{"formula": "amorphous Ga-Zn oxide (Ga:Zn = 1:5)", "case": "Zn atom (bonded to 4 O; 3.49 Å from the defect) at an O vacancy (charge +2; the missing O was bonded to 1 Ga and 2 Zn; nearest metals Zn at 1.8 Å, Zn at 1.8 Å, Ga at 2.9 Å, Zn at 3.1 Å and Zn at 3.5 Å)", "xc": "r²SCAN", "remark": "such values missed their lab check; a learned potential made the glass", "⁶⁷Zn quadrupole coupling C_Q (eQV_zz/h) [MHz]": 21.8, "asymmetry η_Q of the quadrupole coupling tensor": 0.74}